{"formula": "MoOBr3 adsorbed on Mo/N-terminated β-Mo2N(001)", "xc": "r2SCAN+rVV10//rev-vdW-DF2", "remark": "the same calculation in rev-vdW-DF2 missed its lab check on binding energies", "free energy of adsorption with harmonic vibrational contributions at 200 °C and 10 Pa [eV]": -4.52, "free energy of adsorption with harmonic vibrational contributions at 300 °C and 10 Pa [eV]": -4.20, "free energy of adsorption with harmonic vibrational contributions at 400 °C and 10 Pa [eV]": -3.89}
{"formula": "low-density amorphous InGaZnO4 (5.24 g/cm³)", "case": "O atom (of those within 4 Å) whose 1s level changes most at an O vacancy holding one H (charge +1)", "xc": "LAK on r2SCAN geometries", "remark": "such values missed their lab check; a learned potential made the glass; some sites aren't minima in HSE06; some sites include a lasting rearrangement of the glass", "average absolute ¹⁷O quadrupole coupling constant C_Q for 24 sites [MHz]": 4.02, "minimum magnitude of the ¹⁷O quadrupolar coupling constant C_Q over 24 sites [MHz]": 1.87, "maximum magnitude of the ¹⁷O quadrupolar coupling constant C_Q over 24 sites [MHz]": 6.16, "1σ scatter of absolute ¹⁷O C_Q values over 24 sites [MHz]": 1.14, "average magnitude of C_Q = e²qQ/h for ¹⁷O over the 5 sites with a bonding environment of 1 Ga and 2 Zn [MHz]": 4.52, "size of the quadrupole coupling C_Q of ¹⁷O (mean over the 6 sites where it's bonded to 1 In, 1 Ga and 1 Zn) [MHz]": 4.73}
{"formula": "the gas-phase dissociative ionization e⁻ + MoOS2 → MoOS + S⁺ + 2 e⁻", "xc": "ωB97M-V//ωB97X-D3(BJ)", "remark": "not checked against measurements", "thermochemical reaction threshold ΔE(0 K) [eV]": 14.35}
{"formula": "an extra C atom in amorphous WSi2", "case": "in one cell, at the most stable site, with nearby atoms Si 1.89, Si 1.91, Si 1.91, W 2.14, W 2.15 Å away, without zero-point energy", "xc": "r²SCAN", "remark": "not checked against measurements; a cell of the glass isn't fully settled; a learned potential made the glass", "solution energy at the most stable site (per atom, from diamond) [eV]": 0.02}
{"formula": "(-111)-oriented monoclinic ZrO2 with a hydroxylated surface holding 2.3 terminal OH, 2.3 bridged OH and 2.3 H2O per square nanometre", "case": "surface O atom (bonded to H and Zr; accepting 2 H bonds from O; 0.3 Å below the surface's top heavy atom; one of 3 alike)", "xc": "r2SCAN+rVV10", "r(O-H) [Å]": 0.96, "r(O-Zr) [Å]": 2.11, "minimum H-to-acceptor distance in H-bonds accepted from oxygen donors [Å]": 1.65}
{"formula": "tetragonal polymorph of Hf0.5Zr0.5O2 (P42/nmc) with cerium replacing 6.25% of the host cations", "case": "no applied stress, one SQS realization with cell contents Hf15Zr15Ce2O64", "xc": "r2SCAN+rVV10", "shortest cell edge in the pseudocubic setting [Å]": 5.085, "second-longest pseudocubic lattice parameter [Å]": 5.090, "long-axis lattice parameter of the pseudocubic cell [Å]": 5.205}
{"formula": "initial complex formed between Al(CH3)2Cl and HCOOH in the gas phase before protolytic cleavage to Al(HCOO)(CH3)2 and HCl", "case": "singlet state", "xc": "PBE0-D3(BJ)//ωB97X-D3(BJ)", "remark": "not checked against measurements", "ΔH(298 K) relative to separated reactants [kJ/mol]": -114.3}
{"formula": "Si(100)-(2×1), with one OH and one H on each dimer, and every OH on the same side of the row", "case": "etch step (*Si)2(*SiH)Si(OH) + HCl(g) → (*Si)2(*SiH)SiCl + H2O(g) (HCl replacing OH), 1.18 nm² cell", "xc": "transition-state theory on ωB97M-V//r2SCAN+rVV10", "remark": "r2SCAN+rVV10 missed its lab check on barriers", "log10 r (r in s⁻¹ per free site) from the gas phase at 1 Torr, 25 °C": -1.9, "log10 r (r in s⁻¹ per free site) from the gas phase at 1 Torr, 250 °C": -0.2, "log10 r (r in s⁻¹ per free site) from the gas phase at 1 Torr, 600 °C": 0.8, "log10 of the unimolecular rate constant in s⁻¹ at 25 °C, adsorbed state to transition state": 1.6, "log10 of the unimolecular rate constant in s⁻¹ at 250 °C, adsorbed state to transition state": 6.2, "log10 of the unimolecular rate constant in s⁻¹ at 600 °C, adsorbed state to transition state": 8.6}
{"formula": "the MnP-type NiSi(010) / hcp Ti(0001) junction", "case": "listed from the bottom up, matched at 1:4 surface cells, strained by up to 2.7%, each crystal's close-packed rows turned from the last one's by 13°", "xc": "r²SCAN", "remark": "this method missed its lab check; an idealized interface; a lower structure may exist", "W_adh for NiSi (bottom)/Ti (top) [J/m2]": 4.45}
{"formula": "Sn-doped Mo(100) (one substitutional dopant, site 3.0 Å below the surface)", "xc": "RPBE on rescaled rev-vdW-DF2 geometries", "remark": "the same calculation in rev-vdW-DF2 missed its lab check on pure metals", "E_f(Sn_Mo) with μ_Sn from solid α-Sn and μ_Mo from solid Mo [eV]": 0.70, "E_seg (vs. equivalent site 4.6 Å deep, negative when this site is preferred) [eV]": -0.46}
{"formula": "O vacancy near the amorphous HfO2/amorphous InGa3Zn2O8 interface", "case": "0.2 Å into the amorphous HfO2 from interface 1, total charge 0, reaction: the O vacancy + H2 → 2 H on its cations", "xc": "RPBE", "remark": "one path at one site in one model; the products have a lower arrangement; not checked against measurements", "energy of the final state with respect to the neutral site plus free H2 [eV]": 1.19}
{"formula": "bare Ru(0001)", "case": "surface Ru atom (bonded to H and 9 Ru; level with the adsorbate-free surface's top heavy atom; one of 4 alike) beside reacted SiH2Cl2 (split into Cl2Si (on Ru) and 2 × H (on Ru)), coverage 0.99 per nm²", "xc": "PBEsol ΔSCF on r2SCAN+rVV10 geometries", "remark": "its lab check passed, but had no case like this; other products may be lower", "binding energy of the Ru 3d5/2 photoemission line (zero at the Fermi level, calibrated using one measured line) [eV]": 279.70, "Ru 3d5/2 binding energy shift relative to the substrate peak [eV]": -0.29}
{"formula": "amorphous HfO2 with 6.7 OH per nm²", "case": "bis(cyclopentadienyl)dimethylhafnium adsorbed on a full inhibitor layer of (dimethylamino)trimethylsilane (bound by SiMe3(NMe2) + H* → SiC3H9* + C2H7N; 2.5 per nm²), 1.19 nm² cell, gas at 10 Pa", "xc": "transition-state theory on optB88-vdW//r2SCAN+rVV10", "remark": "not checked against measurements; one patch of a glass that a learned potential made; with estimated vibrations", "log10 θeq of the intact molecule at 250 °C, neglecting reactions": -5.0}
{"formula": "the reaction MoOI4* → MoOI3* + I* on Si-terminated hexagonal MoSi2(10-11)", "xc": "harmonic transition-state theory on optB88-vdW//rev-vdW-DF2", "remark": "the same calculation in rev-vdW-DF2 missed its lab check on barriers; the surface itself rearranges; the saddle has no imaginary mode on a rigid slab; the saddle is mainly another motion than the bond's breaking; further bonds break past the saddle", "log₁₀(k_−1/s⁻¹), reverse step, per site with θ = 1 for each reacting adsorbate, T = 300 °C": 0.5}
{"formula": "gaseous RuHCl3", "xc": "ωB97M-V//ωB97X-D3(BJ)", "remark": "a ground state's spin is unsure", "ground-state multiplicity": 1}
{"formula": "Zr-doped SrTiO3 perovskite (6 Zr replacing Ti per 8 f.u.)", "case": "single stress-free SQS, space group P21, pseudocubic axes a ≤ b ≤ c, single-domain response at 0 K and constant strain", "xc": "PBEsol", "remark": "not checked against measurements; the cell is polar, so this may be a frozen ferroelectric's response; omits the quantum motion that keeps real SrTiO3 non-polar", "secant permittivity along a between ±1 MV/cm": 60.7, "induced polarization along the a axis at E = 1 MV/cm [μC cm⁻²]": 5.29, "energy stored per unit volume at 1 MV/cm in the a direction [J/cm³]": 2.60}
{"formula": "rhombohedral lithium metatantalate", "sg": "#161", "case": "LiNbO3 structure, (10-10) biaxial tension, equal in-plane strains, zero out-of-plane normal stress", "xc": "r²SCAN", "remark": "past the first instability in r2SCAN", "interatomic distance of the most elongated Li-O neighbor pair at 6% applied biaxial strain [Å]": 2.445, "interatomic distance of the most elongated Li-O neighbor pair at 8% applied biaxial strain [Å]": 2.723, "interatomic distance of the most elongated Li-O neighbor pair at 9% applied biaxial strain [Å]": 2.832, "interatomic distance of the most elongated Li-O neighbor pair at 10% applied biaxial strain [Å]": 2.954}
{"formula": "cubic gallium(III) antimonide", "sg": "#216", "case": "substitutional In on the Ga sublattice at an anti-phase boundary on (110), charge state 0", "xc": "r2SCAN (VASP)", "remark": "not checked against measurements", "E_seg at the site nearest the fault plane, negative for binding [eV]": 0.069, "segregation energy at the lowest-energy site near the fault (negative = bound) [eV]": -0.003}
{"formula": "otherwise H-covered GaN(0001)-2×2 with N adatoms", "case": "reaction SiH3* + H* → SiH4(g) (recombinative desorption) at an adatom and the nearest rest atom (N-SiH3 and Ga-H), 1.05 nm² cell", "xc": "RPBE//r2SCAN+rVV10", "remark": "not checked against measurements", "reaction energy with products at infinite separation [eV]": 2.75, "reaction energy with products still adsorbed [eV]": 2.75, "energy needed to release the adsorbed product into the gas phase [eV]": 0.01}
{"formula": "gaseous SiH3CHCH2SiH3", "xc": "ωB97M-V//ωB97X-D3(BJ)", "remark": "not checked against measurements", "electron affinity E(optimized neutral) − E(optimized anion) [eV]": 1.04}
{"formula": "non-crystalline Ta2O5", "case": "reaction Ta-O + NH3 → Ta-NH2 + H-O of one molecule with one Ta-O bond, attack on Ta bonded to 6 O, cleaving one typical 2.02 Å bond to O that bridges 2 Ta at 167°", "xc": "transition-state theory on r2SCAN+rVV10", "remark": "not checked against measurements; a learned potential made the glass; other bonds change too; includes the molecule's move from another atom, where it may react more easily; rough, as the saddle's unstable mode wasn't resolved; the attacked bond doesn't fully break; a higher saddle may lie on the way; no tunnelling or back reaction", "log10 of the attempt frequency in s⁻¹ at 25 °C, including the zero-point energy factor": 13.9, "log10 of the attempt frequency in s⁻¹ at 400 °C, including the zero-point energy factor": 13.2, "log10 of the attempt frequency in s⁻¹ at 900 °C, including the zero-point energy factor": 13.0}
{"formula": "tungsten silicide", "case": "[1-10]-oriented step edge on the (110) face, C11b structure, unreconstructed, one layer high, from the vicinal (2 2 -1) surface with terraces 15.6 Å wide, third lowest-energy edge termination in PBEsol at midway chemical potentials, whose least coordinated atom is W with 5 neighbours, with 1 fewer Si atom per period than the crystal and its terraces would have, for the Si atom with 9 neighbours within 3.13 Å", "xc": "PBEsol", "displacement Δz from the ideal bulk site along the outward normal of the vicinal surface [Å]": 0.12, "average change from bulk in the lengths of bonds to neighboring atoms [%]": 0.6}
{"formula": "pristine Co(0001) against a methylated amorphous SiO2 model of SiOCH bearing 2.8 Si-CH3 and 1.4 OH groups per nm²", "case": "initial uptake of bis(ethylcyclopentadienyl)ruthenium after the inhibitor aniline (100 Pa; a layer with a one-molecule gap in each cell wherever it stays), precursor partial pressure 10 Pa", "xc": "transition-state theory on r2SCAN+rVV10 (no better than guessing on published processes)", "remark": "this method missed its lab check on sticking probabilities; first steps on ideal surfaces, not a film's selectivity; one patch of a glass that a learned potential made; the limits are for a further step that takes 1 s or no time; the slab may have a lower form; this approach missed its lab check on selectivity; uptake on Co(0001) may be too high; uptake on SiOCH is rough", "lower bound on the orders of magnitude by which uptake is faster on Co(0001) than on SiOCH at 150 °C": 18.8, "upper limit of log10 of the uptake rate on Co(0001) over that on SiOCH at 150 °C": 22.8}
{"formula": "aqueous conversion of [Fe(NH3)4(H2O)2]²⁺ (octahedral, quintet) to [Fe(NH3)4(H2O)2]²⁺ (octahedral, singlet)", "xc": "ωB97M-V/SMD//B3LYP-D4 with no outer waters", "remark": "not checked against measurements; a species may have a lower form", "standard Gibbs energy change (ΔG°, 25 °C) [kJ/mol]": 68.0}